First-principles data

LDA predicts that Pt4AgCuIn2 [P4/mmm] has a volume of 15.4 Å³ per atom. r²SCAN gives LiBaLaHf3O9 [P3m1] a computed smallest direct gap of 4.091 eV.